First-principles data

Task: estimate the HSE06 result for Cs2KHF2 (space group I4/mmm, no. 139).
Answer: calculated VBM–CBM gap 4.77 eV

Q: What does HSE06+D3 give for ScGaCO (space group R3m, no. 160)?
A: The net magnetization is 0.00 μB per atom.

Q: What does VASP (PBEsol) give for GaSe:Cd (N_Cd = 10^17 cm⁻³, T_growth = 600 °C, anion share = 1) (remark: in holes, at the solubility limit)?
A: The base-10 logarithm of the doping limit per cm³ is 17.24.

Q: What does PBE give for the (130) surface of CrB-type VB (space group Cmcm)?
A: The workfunction is 4.63 eV.